Calculated properties

orthorhombic Au<sub>2</sub>(SeO<sub>3</sub>)<sub>2</sub>(SeO<sub>4</sub>) (Cmc2<sub>1</sub>, no. 36), As-on-Se substitution
functional: the study of a defect (r²SCAN+rVV10, against HSE06's band edges)
E<sub>form</sub> (mid-gap Fermi level, growth conditions favoring the defect): 1.65 eV

rhombohedral Sc<sub>5</sub>SiTe<sub>4</sub> (R-3m, no. 166)
functional: PBEsol
average volume per atom: 23.6 A^3/atom

Na2LaCu2Te4 (C2/m), no spin
functional: r²SCAN+rVV10
average volume per atom: 28.4 A^3/atom

BiTa3O9 (Pnma)
functional: the study of doping limits (r²SCAN, against HSE06's band edges)
p-type dopability limit above the valence band edge: 1.47 eV
E<sub>CBM</sub> − E<sub>pin</sub> for n-type doping: 0.97 eV

hexagonal LaNi<sub>2</sub>Rh<sub>3</sub> (P6/mmm, no. 191)
functional: r2SCAN
formation energy per atom: -0.36 eV/atom

In3BiSe (P21/m)
functional: r²SCAN+rVV10
average volume per atom: 30.0 A^3/atom

spinel ZnIn2O4 (Fd-3m)
functional: G0W0 with spin-orbit coupling
calculated VBM–CBM gap: 3.25 eV

tetragonal Y<sub>4</sub>GeSe<sub>3</sub> (I4/mmm, no. 139)
functional: PBEsol
average volume per atom: 23.4 A^3/atom